Simulation summary

1. Ge at the Σ19 (116)[1-10] symmetric tilt grain boundary in bcc Mo, substituting for Mo 0.9 Å from the boundary plane, one solute atom per 0.61 nm²: r2SCAN meta-GGA (remark: this method missed its lab check) segregation energy from substitutional solution in bulk molybdenum (negative when the solute is bound) -1.26 eV